compound	space group	case	method	remark	result
PbGe5C2	P3m1	at 1 GPa	GFN1-xTB (tight binding)	-	density of states within about 0.4 eV of the Fermi energy 0.176 states/eV per atom
Hf1 S8 Ti2 V1	Pmmm	-	PBE	doubtful: the average over energy may be far from the value at the Fermi level itself, and can even change the other way	density of states within about 0.4 eV of the Fermi energy 0.376 states/eV per atom; spin polarization near E_F 56.97 %
Mo1 Re1 S4	P-3m1	-	LDA	-	density of states within about 0.4 eV of the Fermi energy 0.448 states/eV per atom
Ti12In2TlSn	P-6m2	+2.25% uniaxial strain along [0001], other dimensions held	PW91	-	density of states within about 0.4 eV of the Fermi energy 1.252 states/eV per atom
Co1 Ni1 Si4	R-3m	(10-10) plane strained biaxially by +2%	LDA	-	density of states within about 0.4 eV of the Fermi energy 0.223 states/eV per atom
Se3 Te5 W4	Pm	(001) plane strained biaxially by +0.5%	optB88-vdW	-	density of states within about 0.4 eV of the Fermi energy 0.265 states/eV per atom; E_strained − E_unstrained 0.739 meV per atom; half-trace of the in-plane stress tensor (compression negative) 0.863 GPa
Al8 Cu1 Mo2 Ru1	Pmm2	(001) plane strained biaxially by +2%	PBEsol	-	density of states within about 0.4 eV of the Fermi energy 0.483 states/eV per atom; E_strained − E_unstrained 12.37 meV per atom; half-trace of the in-plane stress tensor (compression negative) 5.552 GPa
Co8 Nb3 Ti1	P-4m2	(001) plane strained biaxially by -1%	PBE	-	density of states within about 0.4 eV of the Fermi energy 1.525 states/eV per atom; spin polarization near E_F -10.49 %; max. atomic spin moment m_s 0.428 Bohr magnetons; E_strained − E_unstrained 2.882 meV per atom; half-trace of the in-plane stress tensor (compression negative) -3.678 GPa
Se4 Sn1 W1	Pmn21	at p = 1 GPa	rev-vdW-DF2	-	density of states within about 0.4 eV of the Fermi energy 0.422 states/eV per atom
C3 Mo2 N3 Nb4	P3m1	-	PBEsol	-	density of states within about 0.4 eV of the Fermi energy 0.335 states/eV per atom
TiHf2NbO8	Cmm2	-	LDA	-	density of states within about 0.4 eV of the Fermi energy 0.450 states/eV per atom; spin polarization near E_F 29.35 %; max. atomic spin moment m_s 0.366 Bohr magnetons
Mo5 N6 Ta1	C2/m	-	PBE	-	density of states within about 0.4 eV of the Fermi energy 0.428 states/eV per atom
C6 Nb1 Ta2 Ti2 V1	Amm2	-3% axial strain in the [001] direction	optB88-vdW	-	density of states within about 0.4 eV of the Fermi energy 0.397 states/eV per atom
Fe2 Mn1 Ni9	P4/mmm	(001) plane strained biaxially by +2.25%	RPBE	-	density of states within about 0.4 eV of the Fermi energy 0.766 states/eV per atom; spin polarization near E_F -40.51 %; max. atomic spin moment m_s 3.224 Bohr magnetons
AgCu2Al	P3m1	-	PBE	doubtful	density of states within about 0.4 eV of the Fermi energy 0.254 states/eV per atom
S6 Se2 V1 W3	Imm2	-	GFN1-xTB (tight binding)	-	density of states within about 0.4 eV of the Fermi energy 0.457 states/eV per atom